Simulation summary

crystal & symmetry & case & theory & remark & result \\
\hline
monoclinic gallium sesquioxide & - & missing O atom paired with substitutional Zr on the Ga site, on the Ga site with 6 O neighbours at a mean 2.00 Å and the O site with 3 Ga neighbours at a mean 1.87 Å, net spin 1 μB at charge +2 and 0 μB at charge +1, in a metastable form at charge +2 & HSE06 + one-dimensional multiphonon theory & one charge is never the lowest (negative U); the pair isn't bound at some charges; the host also self-traps holes; the repulsion is overstated; such values missed their lab check badly, and real capture can be far faster & direct multiphonon capture cross-section at 300 K (hole capture at charge +1) 2.3e-20 cm²; direct multiphonon capture cross-section at 150 K (hole capture at charge +1) 7.5e-22 cm²; direct multiphonon capture cross-section at 450 K (hole capture at charge +1) 1.1e-19 cm²; direct multiphonon capture coefficient at 300 K (hole capture at charge +1) 1.4e-13 cm³/s; activation energy of the capture cross-section near 300 K (hole capture at charge +1) 0.11 eV \\
the reaction Al(hfac)I2* → AlI2* + hfac* on Al/Cu-terminated θ-CuAl2(101) & - & hfac: hexafluoroacetylacetonate & harmonic transition-state theory on rev-vdW-DF2 & this method missed its lab check on barriers; the surface itself rearranges; DFT didn't follow the whole path & log10 of the backward rate constant in s⁻¹ (300 °C, per site at unit coverages) 10.4 \\
the reaction HCOOH* → HCO* + OH* on Mo(321) precovered with 9.0 CO per nm² & - & 1.11 nm² cell & r2SCAN+rVV10//rev-vdW-DF2 & the same calculation in rev-vdW-DF2 missed its lab check on clean surfaces' barriers; the layer rearranges into a higher form than its reference, and a lower one may exist; the layer has a lower arrangement that the search missed; the barrier may be too high, as the path starts above the reactants' lowest state; the search may have missed a lower arrangement of the layer & reverse activation barrier from the separately adsorbed products 1.67 eV \\
the gas-phase dissociative electron attachment e⁻ + Rh(NH2)(chd) → Rh(chd) + NH2⁻ & - & chd: 1,3-cyclohexadiene & CCSD(T)//ωB97X-D3(BJ) & not checked against measurements; some of this molecule's thresholds have a large triples correction & thermochemical threshold energy at 0 K 3.03 eV \\
α-cristobalite SiO2(101) with 4.9 single silanols per nm² & - & band of the antisymmetric C-H stretch of CH3 bonded to Si (4 modes per cell) at the reacting site after the step O-H* + SiMe3(OMe) → O-SiMe2(OMe)* + CH4, 1.6 nm² cell & rev-vdW-DF2 & the product may have lower forms & mean length of the stretching bonds 1.102 Å \\
N substituting for O near the interface of SiO$_2$ on Si$_3$N$_4$ & - & 5.2 Å into the amorphous SiO2 from interface 2, at a site bonded to 2 Si & DFT-r2SCAN & one site in one model; not converged with the cell's size; the same calculation in HSE06 missed its lab check & effective correlation energy U (charge 0) 2.03 eV \\
monoclinic HfO2 & P21/c & N on O's site next to Zr on Hf's site, charge +2, spin 1/2, on the O site with 3 Hf at a mean 2.08 Å, about C1 symmetry, nucleus: O with 3 Hf at 2.05 to 2.11 Å, 2.69 Å from the atom with the most spin & r2SCAN on HSE06 geometries & in a test radical the isotropic part was over 25% off the all-electron value & isotropic ¹⁷O hyperfine coupling a -10.9 MHz; axial ¹⁷O hyperfine coupling b (A∥ = a + 2b) -5.74 MHz \\
baddeleyite (zirconium(IV) oxide) & - & substitutional N on the O site paired with substitutional Ga on the Zr site, charge +4, at a 3-fold site of O, C1 symmetry, local vibrational mode: the 3rd highest of 3 & DFT-r2SCAN & its lab check passed, but had no case like this; the structure may be metastable in r2SCAN; may lie within the host's longitudinal optical band & isotope shift of the harmonic wavenumber (¹⁵N in place of ¹⁴N at the defect's N) -6.0 cm-1 \\